DFT results

Compound & Space group & System & Functional & Result \\
\hline
monoclinic SrGeV2O8 & C2/m & - & PET-OMat-S (machine-learned potential) & volume 14.6 Å³ per atom \\
tetragonal Sc12CuIn3 & P4/mmm & lead atom occupying an indium lattice site (Pb_In) (site 1 of 2), 1 of 6 replaced & PBEsol & cell parameter a 4.449 Å; lattice constant c 17.49 Å; mean dopant-site bond length (CN = 12) 3.168 Å; relative change in volume per atom 0.315 % \\